Calculated properties

NaLuF4 (sodium lutetium tetrafluoride) (#147); r2SCAN; modulus of elasticity in shear 47 GPa; modulus of elasticity in tension 119 GPa
gallium aluminum antimonide GaAl7Sb8 (#216); r2SCAN+rVV10; crystallographic density D_x 4.40 g/cc; energy above the convex hull of competing phases 1 meV atom⁻¹; cohesive energy (E_coh) 3.46 eV/atom
BiAsO3 (#14); r2SCAN+D4; calculated energy band gap 3.04 eV
strontium magnesium zinc nitride Sr3Mg4Zn2N6 (#12); HSE06; calculated smallest direct gap 2.48 eV
yttrium aluminum nitride Y6Al2N (#225), (111)-oriented surface; r2SCAN; work function φ 3.56 eV
Rh6Sn5Bi (P-6); r2SCAN; ρ(300 K) for 8 nm × 8 nm wire from r2SCAN 7.8 μΩ-cm
MgSn6Ge7Te14 (R3); r2SCAN+rVV10; volume 29.0 Å^3/atom
intermetallic Ca4TlPb3 (#123); r2SCAN; modulus of elasticity in shear 9 GPa; modulus of elasticity in tension 25 GPa
YbTe (P63/mmc); r2SCAN; modulus of elasticity in shear 29 GPa; modulus of elasticity in tension 72 GPa
Zn7CoTe8 (F-43m); HSE06; calculated SOC-corrected band gap 1.94 eV
(211) A15 Ta3Ge surface; r2SCAN; surface energy σ 2.04 J m-2
MgMnS2 (Pmn21); r2SCAN+rVV10; incompressibility 39 GPa
Be5Mg7Si6O24 (#1); r2SCAN, Reuss's bound at 300 K; B_R (300 K, r2SCAN) 135.3 GPa
MnSiP5 (#2); HSE06; calculated smallest direct gap 1.33 eV
MgPd2Sn (Fm-3m), (111) surface; r2SCAN; surface energy σ 1.22 J m-2
ruthenium hafnium silicide Ru2HfSi (#225), temperature: 600, bands: hse06, carriers: holes, doping: 19; AMSET without the carriers' screening of phonons (r2SCAN's bands fitted to HSE06's, with spin-orbit coupling); POP share of the total hole scattering rate at 600 K (pure crystal) 87 %; hole POP scattering rate at 600 K (undoped crystal) 31.0 per ps; thermoelectric power from AMSET for 10¹⁹ holes/cm³ at 600 K 249 μV/K
Sc4NbV3Ir8Sb8 (P-4); r2SCAN; volume 19.7 Å^3/atom
cesium zinc tin telluride Cs2ZnSnTe4 (#15); r2SCAN+rVV10; calculated energy band gap 0.88 eV
LaBiO3 (R-3), carriers: electrons; full matrix elements in PBEsol, on HSE06's bands; μ_e from full e–ph matrix elements 23 cm² V⁻¹ s⁻¹
BeSiS3 (Cmc21); HSE06+D3; calculated smallest direct gap 2.57 eV
K4ZnGa12Sb4P6 (I-43m); HSE06; calculated smallest direct gap 1.73 eV
praseodymium magnesium nickel oxide Pr2MgNiO6 (#11); r2SCAN; heat of formation -2.72 eV/atom
ZnTiN2 (I-42d); Meep, on r2SCAN with the gap of HSE06; ER of the wire-grid polarizer (WGP) at 248 nm 48.8 dB; wire grid polarizer transmission (248 nm) 30 %
Be2TeSe (P-4m2), (112) surface; r2SCAN; surface energy σ 0.44 J m-2